First-principles data

| crystal | symmetry | system | method | remark | result |
|---|---|---|---|---|---|
| pristine (100) surface of TiN | - | reaction Ru(EtCp)(dmpd) → Ru(EtCp)* + dmpd* (Ru(EtCp)(dmpd) = (2,4-dimethylpentadienyl)(ethylcyclopentadienyl)ruthenium) at a full inhibitor layer of butanal (bound by butanal → C4H7O* + ½ H2; 5.6 per nm²), surface cell area 1.78 nm², p = 10 Pa | transition-state theory on rev-vdW-DF2//r2SCAN+rVV10 | not checked against measurements; a surface atom is drawn up, over an unknown barrier; from a constrained structure, not a true saddle; the inhibitors move aside, over an unknown barrier; with estimated vibrations | log k (base 10, k in s⁻¹) for the surface reaction from the adsorbed state at 250 °C -62.6 |
| β-Si3N4 | P6_3/m | O_N defect, 2c Wyckoff site, 3 Si neighbors, mean distance 1.73 Å | DD-RSH-CAM | this method missed its lab check | (-/+) thermodynamic transition level above the valence band edge 4.64 eV; (-/+) thermodynamic transition level below the conduction band edge 2.25 eV |
| a shorted capacitor of polar (Pca21) Hf0.5Zr0.5O2 (001) between Ti-ended TiN(111) electrodes | - | 8 cation planes thick, ordered alloy, rock-salt TiN strained to fit the film, abrupt single-domain model, polarization counted from cubic fluorite, polarized from bottom to top, with one O vacancy between cation planes 6 and 7 from the bottom, on a site that is threefold in the bulk, one per 79 Å², neutral cell, planes counted from the interface that the polarization points away from | r2SCAN+rVV10 | not checked against measurements; the film became distorted at an interface | layer-resolved out-of-plane cation–anion polar shift (cation layer 2) 0.26 Å; layer-resolved out-of-plane cation–anion polar shift (cation layer 3) 0.27 Å; layer-resolved out-of-plane cation–anion polar shift (cation layer 4) 0.27 Å; layer-resolved out-of-plane cation–anion polar shift (cation layer 5) 0.27 Å; layer-resolved out-of-plane cation–anion polar shift (cation layer 6) 0.27 Å; layer-resolved out-of-plane cation–anion polar shift (cation layer 7) 0.17 Å |
| reaction tmeda* + O* → CH3N(CH3)CH2CHN(CH3)CH3* + OH* on Ni(111) | - | tmeda: tetramethylethylenediamine | RPBE//rev-vdW-DF2 | - | E_TS − E_IS, with the reactants adsorbed separately as the initial state 1.61 eV |
| melt-quenched amorphous InGaZnO4 (quench rate 3 K/ps) | - | Zn atom (bonded to 5 O at 1.96 to 2.21 Å), quenched sample no. 7, free of defects | r²SCAN | such values missed their lab check; a learned potential made the glass | nuclear quadrupole coupling constant C_Q of ⁶⁷Zn -23.9 MHz; η_Q 0.51 |
| reaction Mo((CH3)3CN)2(N(CH3)2)* → Mo((CH3)3CN)(N(CH3)2)* + (CH3)3CN* on Mo(321) | - | - | rev-vdW-DF2 | this method puts whole depositions too far uphill; a ligand is bound by another atom than usual | energy of reaction with all species adsorbed separately -0.87 eV |
| gas-phase dissociation SeCl(OiPr) → Se(OiPr) + Cl | - | - | CCSD(T)//ωB97X-D3(BJ) | not checked against measurements | D_0 2.61 eV |
| single C-for-Ni substitution 0.5 Å under the mixed Ni–Si termination of NiSi(111) | - | axis convention b < a < c, C relaxes away from the substitutional site | rev-vdW-DF2 | - | height of C relative to the top atomic plane of the clean surface 0.33 Å; Δr(C) relative to the lattice site 1.49 Å; shortest C–Si distance 1.80 Å; C Bader charge -2.28 e; maximum displacement of the host atoms 0.86 Å |
| Ir | Fm-3m | O-O pair (O off-centre on a vacant Ir site), 108-site supercell, 5.82 Å apart, on lattice sites 4.72 Å apart, sharing no host neighbours, each O beside 3 Ir | PBEsol on rescaled r2SCAN geometries | the same calculation in r2SCAN missed its lab check on indium's pairs in Cu and Ag; may include binding to the vacancy beside O; the interaction reaches far, so further shells and periodic images may matter | binding energy E_b (positive values indicate an attractive interaction) 0.059 eV |
| sapphire (Al2O3) | - | C_Al–V_Al pair, charge +1, spin 3/2, about C1 symmetry, nucleus: Al with 6 O at 1.89 to 1.95 Å, part of the defect, 3.71 Å from the atom with the most spin | DD-PBE0 on HSE06 geometries | a state with opposed spins is lower; the ground state is unsure; the isotropic part lacks core polarization | isotropic hyperfine parameter a for ²⁷Al -0.10 MHz; axial hyperfine coupling constant b of ²⁷Al with A∥ = a + 2b 0.18 MHz |
| bare Mo(110) versus amorphous Si3N4 with 4.3 NH2 and 4.3 NH per nm² | - | initial uptake of MoOF4 after the inhibitor acetylacetone (enol) (100 Pa; a full layer wherever it stays), precursor at 10 Pa | transition-state theory on rev-vdW-DF2//r2SCAN+rVV10 (no better than guessing on published processes) | this method missed its lab check on sticking probabilities; first steps on ideal surfaces, not a film's selectivity; one patch of a glass that a learned potential made; the limits are for a further step that takes 1 s or no time; the slab has a lower form; this approach missed its lab check on selectivity; uptake on Mo(110) is rough | lower limit of the common logarithm of the Mo(110)-to-Si3N4 uptake-rate ratio at 250 °C -13.6; lower limit of the common logarithm of the Mo(110)-to-Si3N4 uptake-rate ratio at 400 °C -14.3; lower limit of the common logarithm of the Mo(110)-to-Si3N4 uptake-rate ratio at 550 °C -14.7; upper limit of log10(R_Mo(110)/R_Si3N4) for uptake at 250 °C -7.2; upper limit of log10(R_Mo(110)/R_Si3N4) for uptake at 400 °C -6.5; upper limit of log10(R_Mo(110)/R_Si3N4) for uptake at 550 °C -5.8 |
| decomposition SiF3N(CH3)2* → SiF2N(CH3)2* + F* over MnP-structured RhSi (011), Si termination, axes b < a < c | - | - | RPBE//rev-vdW-DF2 | the saddle is mainly another motion than the bond's breaking; the reactant is unbound in this method, so this means little | forward barrier E_a,fwd, referenced to the adsorbed reactant 0.41 eV |